{"compound": "ErNiSn", "space_group": "Pnma, #62", "method": "r2SCAN", "shear modulus [GPa]": 47, "Young's modulus [GPa]": 123}
{"compound": "Sc₂RuCd", "space_group": "P4/mmm, #123", "method": "r2SCAN", "shear modulus [GPa]": 44, "Young's modulus [GPa]": 115}